Computed values

- (101)-oriented α-cristobalite SiO2 with a single-silanol surface concentration of 4.9 × 10¹⁴ cm⁻², C atom (in C2H8HfInO3; bonded to 3 H and In; one of 2 alike) of the adsorbed product of the step Hf-O-H* + InMe3 → Hf-O-InMe2* + CH4 (earlier: HfCl4 binds at O-H and loses Cl as HCl, then H2O replaces the grafted group's Cl with OH, releasing HCl (three times)), adsorbed at a surface density of 0.61 × 10¹⁴ per cm²: HSE06 ΔSCF on r²SCAN+rVV10 geometries (remark: its lab check passed, but had no case like this; the product may have lower forms) core-level C 1s binding energy (from the vacuum level of the adsorbate-free surface, calibrated to one measured line) 289.45 eV
- bare Pt(111), C atom (in C2H6N; bonded to 3 H and N; one of 2 alike) of the adsorbed product of the step SiMe3(NMe2) → SiMe3* + NMe2*, coverage 0.94 per nm²: RPBE ΔSCF on r²SCAN+rVV10 geometries (remark: its lab check passed, but had no case like this; the program warned about the relaxation's electronic state; the product may have lower forms) core-level C 1s binding energy (from the Fermi level, calibrated to one measured line) 284.80 eV
- β-Si3N4(0001) slab terminated by 6.0 NH2 and 6.0 NH per square nanometer of surface, C atom (in C9H17N2Zr; bonded to H, 2 C and Zr; one of 5 alike) of the adsorbed product of the step N-H* + ZrCp(NMe2)3 → N-Zr(C5H5)(NMe2)2* + HNMe2, adsorbed at a surface density of 0.67 × 10¹⁴ per cm²: PBEsol ΔSCF on r²SCAN+rVV10 geometries (remark: its lab check passed, but had no case like this; the product may have lower forms) core-level C 1s binding energy (from the vacuum level of the adsorbate-free surface, calibrated to one measured line) 289.00 eV
- bare TiN (100) substrate, C atom (bonded to 2 H, C and Al, and to Ti of the surface) of intact adsorbed AlEt3, adsorbed at a surface density of 0.86 × 10¹⁴ per cm²: PBEsol ΔSCF on r²SCAN+rVV10 geometries (remark: its lab check passed, but had no case like this; the hole is probably overscreened in this small cell) core-level C 1s binding energy (from the Fermi level, calibrated to one measured line) 284.65 eV